Crystal, Space group, System, Method, Volume per atom [Å^3/atom]
SnSiO4, #216, -, PBEsol, 22
Hf3TiO8, Immm, +0.75% biaxial strain in the (001) plane, PET-OMAD-S (machine-learned potential), 12
Hg3Zn3SeTe5, #156, -, MACE-MPA-0+D3(BJ) (machine-learned potential), 31
TaNbN2, #164, -, PBE, 11